First-principles data

SiH3Cl on unpassivated, bare Ru(0001), coverage 0.99 per nm², reacted: split into SiCl (on Ru) and 3 × H (on Ru), 3 Si-H bonds opened by vdW-DF2 -> shortest Si-Ru bond length between adsorbate and surface 2.39 angstrom